Calculated properties

Within PBEsol ΔSCF on HSE06 geometries, a C atom (bonded to 3 Si at 1.85 to 1.86 Å and 1 Sb at 2.16 Å; bonded to the added Sb; 1.4 Å into the 4H-SiC from the interface at the Si face (0001) of 4H-SiC) at a Si dangling bond (backed by three C) with Sb in place of the Si (charge 0; 0.3 Å into the 4H-SiC from the interface at the Si face (0001) of 4H-SiC) in a stack of SiO2 on the polar faces of 4H-SiC (remark: atoms' shifts narrowly missed their lab check; one small model of the interface) is found to have a C 1s core-level shift relative to the same atom in the defect-free structure of -0.11 eV, a contribution of initial-state effects to the carbon 1s XPS shift compared with the same atom without the defect of 0.09 eV and a final-state contribution to the C 1s core-level shift relative to the same atom without the defect of -0.20 eV.

Within harmonic transition-state theory on r2SCAN+rVV10//rev-vdW-DF2, the reaction CH3CH(CH3)OH* → CH3C(CH3)OH* + H* on Ru(0001) precovered with 2.0 CH2CHCHCH2 per nm² (1.02 nm² cell) (remark: the same calculation in rev-vdW-DF2 missed its lab check on clean surfaces' barriers; may be too fast, as any rise to the separated fragments isn't counted) is found to have a 200 °C forward rate constant, log10(k/s⁻¹) of 4.4, a 300 °C forward rate constant, log10(k/s⁻¹) of 5.8 and a 400 °C forward rate constant, log10(k/s⁻¹) of 6.8.

outdiffusion of phosphorus at the Al3Ti(110) surface with Al termination (1.4 P atoms/nm², from its most stable site up to 2.15 Å deep to that on the surface) was studied in r2SCAN+rVV10 on rescaled rev-vdW-DF2 geometries (remark: not checked against measurements; a host atom moved far off its site; metastable, as a structure with a displaced host atom lies over 1 eV lower; the saddle leads to a state with a displaced host atom; not the effective barrier, as the route passes a lower minimum that would trap the atom), where its ETS − EIS without zero-point energy equals 0.24 eV.

the gas-phase ligand exchange W((CH3)3CN)2(N(CH3)2)2 + BH3 → WH((CH3)3CN)2(N(CH3)2) + BH2N(CH3)2 was studied in ωB97X-D3(BJ), where its reaction entropy change ΔS at 298 K and a pressure of 1 bar equals 14.3 J/(mol K) and its ZPE contribution to the enthalpy of reaction equals 12.4 kJ mol⁻¹.

Within RPBE//rev-vdW-DF2, the reaction HF* → F* + H* on Ru/Si-terminated CsCl-type RuSi(110) precovered with 10.3 F per nm² (0.97 nm² cell) (remark: the surface itself rearranges; the layer rearranges into a lower form than its reference; the layer has a lower arrangement that the search missed; the barrier may be too high, as the path starts above the reactants' lowest state; counts from the reactant's rearranged layer; the top may be too high, as its layer is in a higher form than the reactant's; the search may have missed a lower arrangement of the layer; may include a further rebuilding of the surface; the layer is metastable; a lower path, on which other bonds change too, may exist) is found to have an intrinsic activation energy of the surface step, from the adsorbed reactant of 1.93 eV.

Within harmonic transition-state theory on rev-vdW-DF2, SiH2I2* → SiHI2* + H* on the Ni-terminated δ-Ni2Si(100) surface (b < a < c setting) with 13.4 Si/nm² preadsorbed (1.05 nm² cell) (remark: this method missed its lab check on clean surfaces' barriers; the surface itself rearranges) is found to have a 200 °C forward rate constant, log10(k/s⁻¹) of 9.3, a 300 °C forward rate constant, log10(k/s⁻¹) of 9.8, a 400 °C forward rate constant, log10(k/s⁻¹) of 10.3, a log10 of the reverse rate constant in s⁻¹ at 300 °C, per site at unit coverages of -2.4 and a reactive sticking coefficient at 300 °C (log10) of -1.8.

The adsorbed product of the step O-GaCl2* + Sb(SiMe3)3 → O-GaCl(Sb(SiMe3)2)* + SiMe3Cl (earlier: GaCl3 monomer binds at O-H and loses Cl as HCl) on α-cristobalite SiO2 (101) with silanol number αOH = 4.9 nm⁻² (single silanols) (coverage 0.61 per nm²) was studied in r2SCAN on r2SCAN+rVV10 geometries (remark: the product may have lower forms), where its ΔE_vac relative to the adsorbate-free surface equals -0.47 eV.

Within PBE0-D3(BJ)/SMD//B3LYP-D4, the aqueous cleavage of the Si-N bond of SiF3-N(CH3)SiH3 (a cluster model of SiCN) by HF (3 further explicit waters, etchant at 1 mol/L, associative path) (remark: this method missed its lab check) is found to have a Gibbs energy change ΔG for forming the prereaction complex from the separated reactants at 25 °C of 32.3 kJ mol⁻¹, a ΔG_TS1 referenced to the separate reactants (Si–F bond making and H transfer, T = 25 °C) of 38.8 kJ mol⁻¹, a G(first intermediate, adduct) − G(separated reactants) at 25 °C of 10.5 kJ mol⁻¹, a relative free energy at 25 °C of the adduct formed as the second intermediate, with the sum of the isolated reactants set to zero of -19.6 kJ mol⁻¹, a G(TS3, Si-O forming) − G(separated reactants) at 25 °C of -4.4 kJ mol⁻¹ and a free energy of adduct intermediate IM3 with respect to the isolated reactants at 25 °C of -42.0 kJ mol⁻¹.

the second transition state of the Si-N bond-breaking wet-etch reaction of Si(NHSiH3)(OH)2-NHSiH3 (SiN_x cluster model) with aqueous H2F3⁻ (3 further explicit waters, etchant at 1 mol/L, associative path; at this point: Si-N breaks) was studied in B3LYP-D4/C-PCM, where its r(Si–N_leaving) equals 2.860 angstrom and its imag. freq. (abs. value) equals 53 1/cm.

An ordered monolayer of the thiol C6H6S (R-SH → RS* + ½ H2, R = phenyl) on bare θ-TaN(0001), ending in Ta (3.36 molecules per nm², 1 per cell) was studied in BEEF-vdW on rev-vdW-DF2 geometries (remark: not checked against measurements; the uncoated surface has a lower, rebuilt form; a ring has leant over, and binds through its carbons), where its reaction energy per molecule relative to the uncoated surface and gas-phase molecules (negative = favorable) equals -3.04 eV.

the transition state of the gas-phase protolysis AlH(CH3)2 + HN(CH3)2 → Al(N(CH3)2)(CH3)2 + H2 (singlet path) was studied in ωB97X-D3(BJ), where its d(Al–H) of the breaking bond equals 1.87 angstrom, its Mayer bond order of the breaking Al–H bond equals 0.43, its d(H–N) of the breaking bond equals 1.43 angstrom, its Mayer bond order of the breaking H–N bond equals 0.25, its r(Al–N) for the bond being formed equals 1.91 angstrom and its Mayer bond order (MBO) of the Al–N bond being formed equals 0.70.

A surface O atom (bonded to 2 Zr, and to Zr of the adsorbate; 0.3 Å below the adsorbate-free surface's top heavy atom) beside the adsorbed product of the step O-H* + ZrBr4 → O-ZrBr3* + HBr on hydroxylated monoclinic ZrO2(-111), with 4.5 bridging OH per nm² (coverage 0.75 per nm²) was studied in r2SCAN on r2SCAN+rVV10 geometries (remark: the product may have lower forms), where its ground-state q_Bader(O) equals -1.28 e and its QTAIM charge of O in the presence of the core hole, including the hole's charge equals -0.80 e.

Within HSE06 ΔSCF, a Zn atom (bonded to 3 O at 1.94 to 2.10 Å and 1 Zn at 2.61 Å; 1.7 Å from the defect's centre; 2.6 Å into the amorphous InGaZn4O7 from the interface) at an O vacancy (charge 0; 2.7 Å into the amorphous InGaZn4O7 from the interface) in a stack of amorphous HfO2/amorphous InGaZn4O7 heterostructure (remark: atoms' shifts narrowly missed their lab check; one small model of the interface) is found to have a Zn 2p core-electron binding energy shift (ΔCEBE), zeroed at the interior average of the amorphous InGaZn4O7 film without the defect of -0.11 eV.

Within r2SCAN, the Se_N defect in monoclinic ordered In0.125Al0.875N [#8] (an ordered alloy, on the 2a site with 4 Al neighbours at a mean 1.94 Å) is found to have an unpaired-electron count n_unp at a net charge of +1 of 0.0 and an unpaired-electron count n_unp at a net charge of 0 of 1.

An O atom (neighbours Ga at 1.84 Å (which has 4 O), In at 2.17 Å (6 O), In at 2.19 Å (6 O)) in amorphous In-Ga-Zn oxide (In:Ga:Zn = 3:1:1) (defect-free, quenched sample 8, 1 eV broadening, energy scale calibrated to ZnO's measured peak) was studied in r2SCAN with a full core hole (remark: not checked against measurements; a learned potential made the glass), where its O K-edge σ_abs at peak 1 of 2 equals 1.25 Mb and its X-ray absorption cross-section σ at the 2nd of 2 O K-edge peaks equals 0.90 Mb.

The Gd_Zn defect in tetragonal ordered Mg0.5Zn0.5Se [#115] (an ordered alloy) was studied in r2SCAN+rVV10 with HSE06 band edges + a hydrogenic model with r2SCAN's band mass (remark: the host's gap may be too narrow; this method missed its lab check; 4f levels left out), where its charge-state transition level (+/0) referenced to the VBM equals 2.90 eV and its charge-state transition level (+/0) under the CBM equals 0.04 eV.

Within DD-r2SCAN + one-dimensional multiphonon theory with HSE06 coupling, the C_La defect in hexagonal lanthanum sesquioxide (net spin 1 μB at charge -4 and 0 μB at charge -5) (remark: the same atoms are lower as another defect; an unsure charge correction; the repulsion is overstated; such values missed their lab check badly, and real capture can be far faster) is found to have an electron capture cross section by direct multiphonon emission at 300 K for the defect in charge state -4 of 6.1e-19 cm².

a 5-atom Ru cluster adsorbed on Si(111) whose top Si atoms each carry one CH3 (unreacted with the surface) was studied in r2SCAN+rVV10 (remark: this method missed its lab check; may include a change of the surface itself; an atom lies within the surface; the lowest form lies wholly beneath the top layer; the two forms lie at unlike depths, so it's no preference of shape; the flat form isn't level), where its energy change on going from the flat-lying to the heaped or upright form equals 13.91 eV.

Within r2SCAN, a Ga atom (bonded to 4 O; 3.52 Å from the defect) at an O vacancy holding one H (charge +1; as H on metal; the missing O was bonded to 2 In and 2 Ga; nearest metals Ga at 1.9 Å, Ga at 2.4 Å, In at 2.4 Å, In at 2.8 Å and In at 3.4 Å) in amorphous In-Ga-Zn oxide (In:Ga:Zn = 2:3:1) (remark: not checked against measurements; a learned potential made the glass; without the cell's charged background, about 0.2 eV higher per unit of positive charge; with the core hole its sign may differ) is found to have a Ga 1s binding energy shift in the initial-state approximation, relative to the Ga mean in the pristine film of 0.27 eV and a Ga 1s binding energy shift in the initial-state approximation, relative to the same atom without the defect of -0.05 eV.

Within r2SCAN+rVV10, the band of the O-H stretch of hydrogen-bonded OH bonded to Hf and In (one mode per cell) at the reacting site before the step O-HfCl3* + H2O → O-HfCl2(OH)* + HCl (earlier: HfCl4 binds at O-H and loses Cl as HCl) on amorphous InGaZnO4 with 6.9 OH/nm² (1.2 nm² cell) (remark: not checked against measurements; one small patch, and a learned potential made the glass; other bonds also changed, which the equation doesn't show) is found to have a per-cell infrared absorption intensity for light polarized normal to the surface of 410 km/mol.

AlN with dual cation substitution by Mg (16.7%) and Zr (16.7%) in the layered-hexagonal (h-BN-type) phase, layers held planar (clamped to the wurtzite phase's (0001) plane at +2% biaxial strain, one quasi-random Al32Mg8Zr8N48 cell) was studied in PBEsol (remark: the same calculation in HSE06 missed its lab check), where its theoretical bandgap (counting any defect levels) equals 0.7 eV.

A vacancy of B in h-BN [P63/mmc] (net spin 1 μB at charge 0 and 2 μB at charge -1) was studied in r2SCAN (remark: may be a broken-symmetry spin state; such values missed their lab check), where its emission FWHM at 0 K for electron capture in charge state 0 equals 0.49 eV and its emission linewidth at 0 K for hole capture by the -1 charge state equals 0.48 eV.

An O atom (neighbours Zn at 1.96 Å (which has 5 O), In at 2.04 Å (5 O), In at 2.06 Å (6 O); 3.15 Å from the defect) at an O vacancy holding one H (charge -1; as H on metal; the missing O was bonded to 3 In; nearest metals In at 1.4 Å, In at 2.2 Å, In at 2.6 Å, In at 3.6 Å and Ga at 3.8 Å) in amorphous In-Ga-Zn oxide (In:Ga:Zn = 4:1:1) was studied in r2SCAN ΔSCF (remark: not checked against measurements; a learned potential made the glass; metals trap two of the electrons, and in HSE06 such forms are almost never as stable as charge +1; includes a lasting rearrangement of the glass; without the cell's charged background, about 0.2 eV higher per unit of positive charge), where its ΔEB(O 1s) with respect to the pristine-film O average equals -0.77 eV.

a near-interface Si dangling bond (three N neighbours) with an extra O, Si3N4 on polar-face GaN (1.0 Å into the amorphous Si3N4 from interface 2, the N face, (000-1), of GaN against Si3N4) was studied in r2SCAN (remark: one site in one model; the site was built around H, so may be tight; a lower structure may be missing; the passivant also bonds to other atoms; not checked against measurements), where its defect passivation energy with a reservoir of O2 molecules and a mid-gap Fermi level in GaN (negative for an exothermic reaction) equals -2.57 eV and its passivation reaction energy (negative if exothermic) from H2O, releasing H2 (Fermi level at mid-gap of GaN) equals -0.09 eV.